formula & symmetry & method & result \\
\hline
ScRhGe & P-62m & DFT (r2SCAN) & bulk resistivity times mean free path along the axis where the product is largest 88.1 ×10⁻¹⁶ Ω m² \\
CaYMg₆ & Amm2, No. 38 & DFT (r2SCAN) & bulk resistivity times mean free path along the axis where the product is largest 15.8 ×10⁻¹⁶ Ω m² \\
Y₂Cu₂Zn & P4/mbm, No. 127 & DFT (r2SCAN) & bulk resistivity times mean free path along the axis where the product is largest 15.6 ×10⁻¹⁶ Ω m² \\
Ag₂ZnCl₅ & C2/c, No. 15 & r²SCAN+rVV10 & bulk resistivity times mean free path along the axis where the product is largest 244 ×10⁻¹⁶ Ω m² \\
La₂Pt₃Ge & Fmmm, No. 69 & DFT (r2SCAN) & bulk resistivity times mean free path along the axis where the product is largest 48.6 ×10⁻¹⁶ Ω m² \\
Ba₃YNb₂O₉ & P3̄m1, No. 164 & DFT (r2SCAN) & bulk resistivity times mean free path along the axis where the product is largest 335 ×10⁻¹⁶ Ω m² \\
Sc₂Pd₃Zn₂ & C2/m, No. 12 & DFT (r2SCAN) & bulk resistivity times mean free path along the axis where the product is largest 18.6 ×10⁻¹⁶ Ω m² \\
Sc₆MnRu₅ & Immm, No. 71 & DFT (r2SCAN) & bulk resistivity times mean free path along the axis where the product is largest 15.5 ×10⁻¹⁶ Ω m² \\
FeIr3Al2 & P4/mmm & DFT (r2SCAN) & bulk resistivity times mean free path along the axis where the product is largest 53.0 ×10⁻¹⁶ Ω m²; spin polarization of the current 19 % \\
Y₄Fe₄Al & C2/m, No. 12 & DFT (r2SCAN) & bulk resistivity times mean free path along the axis where the product is largest 71.9 ×10⁻¹⁶ Ω m² \\
Cu₂PtSi & Imm2, No. 44 & DFT (r2SCAN) & bulk resistivity times mean free path along the axis where the product is largest 10.2 ×10⁻¹⁶ Ω m² \\
Zr₂TiIn₃ & Cmmm, No. 65 & DFT (r2SCAN) & bulk resistivity times mean free path along the axis where the product is largest 34.8 ×10⁻¹⁶ Ω m² \\
Ba₂PtAu₂ & C2/m, No. 12 & DFT (r2SCAN) & bulk resistivity times mean free path along the axis where the product is largest 46.0 ×10⁻¹⁶ Ω m² \\
La₄IrGe₃ & Pmm2, No. 25 & DFT (r2SCAN) & bulk resistivity times mean free path along the axis where the product is largest 55.6 ×10⁻¹⁶ Ω m²; spin polarization of the current 9 % \\
BaPdZnAl & R3m, No. 160 & DFT (r2SCAN) & bulk resistivity times mean free path along the axis where the product is largest 45.9 ×10⁻¹⁶ Ω m² \\
CaIrPdGa₂ & P4/nmm, No. 129 & DFT (r2SCAN) & bulk resistivity times mean free path along the axis where the product is largest 19.5 ×10⁻¹⁶ Ω m² \\